Calculations on a neutral vacant O site (site 2 of 4) in strontium zirconium ruthenium oxide (Sr3Zr2RuO9) in P4/mmm (calculated in a cell of 30 atoms) with PBEsol+DMFT yield a largest long-lived d-shell local moment in the paramagnetic state of 0.623 Bohr magnetons and a maximum equal-time d-shell moment of 1.349 Bohr magnetons.
Calculations on the (10-10) surface of WCo5 in P-62m (3.8 Å film) with PBEsol+DMFT yield a largest long-lived d-shell local moment in the paramagnetic state of 0.894 Bohr magnetons, a maximum equal-time d-shell moment of 1.621 Bohr magnetons and a QP mass enhancement of 2.546.
With PBEsol+DMFT, we obtain for barium vanadium fluoride (BaV2F6) in P-31m (remark: not the ground state) a largest long-lived d-shell local moment in the paramagnetic state of 2.971 Bohr magnetons and a maximum equal-time d-shell moment of 3.005 Bohr magnetons.
With PBEsol+DMFT, we obtain for a Pd substitutional on Mg in akimotoite (MgSiO3) in R-3 (1-in-8 replacement) a largest long-lived d-shell local moment in the paramagnetic state of 1.653 Bohr magnetons and a maximum equal-time d-shell moment of 1.735 Bohr magnetons.